DFT results

1. β-Si3N4(0001) with 6.0 F and 6.0 NH per nm², recoil ejection of NH from the surface, individual trajectory after a 12.06 eV surface-normal kick toward the vacuum on NH as a whole, linked to the slab by 2 N–Si bonds, its N located 1.32 Å below the uppermost atom, 1.50 nm² cell at 0 K: r²SCAN molecular dynamics NH restoring force (t = 65.06 fs) 0.28 eV/Å, NH restoring force (t = 84.9 fs) 0.01 eV/Å, NH restoring force (t = 105.01 fs) 0.02 eV/Å